Simulation summary

At the r2SCAN level, an O atom (bonded to 1 In and 3 Zn; 3.60 Å from the defect) at interstitial H (charge -1; as H on metal; nearest metals Zn at 1.6 Å, Ga at 2.4 Å, Ga at 2.6 Å, Zn at 3.3 Å and Zn at 3.4 Å) in a-InGaZnO4 cooled at a rate of 270 × 10¹² K/s (remark: such values missed their lab check; a learned potential made the glass; usually not the lowest form at this charge; includes a lasting rearrangement of the glass) shows a NQCC C_Q for ¹⁷O of 2.00 MHz and an EFG asymmetry parameter η of 0.82.